First-principles data

Compound & Symmetry & Functional & Remark & Result \\
\hline
film of Y2GeO5 (10-1) [C2/c] on TaON (11-1) [P21/c] & - & r2SCAN+rVV10 & - & work of separation 1.57 J/m²; d_min (film–substrate) 2.03 angstrom; interfacial dipole -0.844 eV \\
(103)-oriented Rh2PrGe2 surface & I4/mmm & DFT-r2SCAN & - & work function Φ 4.1 eV \\
Fm-3m CoSi2(111) on Im-3m Fe(110) & - & r2SCAN+rVV10 & - & work of separation 3.99 J/m²; d_min (film–substrate) 2.22 angstrom; ΔΦ (CoSi2 relative to Fe) 0.148 eV \\
Rb2PtC2 (10-10) [P-3m1]/Bi2SiO5 (110) [Cmc21] interface, fit 2 & - & r2SCAN+rVV10 with HSE06 band edges & - & valence band step from Bi2SiO5 to Rb2PtC2 1.96 eV; conduction band step from Bi2SiO5 to Rb2PtC2 -0.293 eV \\
ordered Mg0.25Cd0.25Zn0.5S & I-4 & DFT-r2SCAN & - & magnetic moment per atom 0.0 μB per atom \\
CH on PbFI & - & r2SCAN+rVV10 with HSE06 band edges & - & conduction band step from PbFI to CH 3.17 eV \\
AgMg (110) on top of tetragonal zirconia-structured ZrO2 (101) & - & r2SCAN+rVV10 & this method failed a lab check: a work of adhesion's change between two substrates & work of separation 0.950 J/m²; effective work of adhesion min(W_sep, 2γ_metal) 0.949 J/m²; contact angle θ 97.4 degrees \\
MoS2 on Sb2Te2Se & - & r2SCAN+rVV10 with HSE06 band edges & - & conduction band step from Sb2Te2Se to MoS2 0.338 eV \\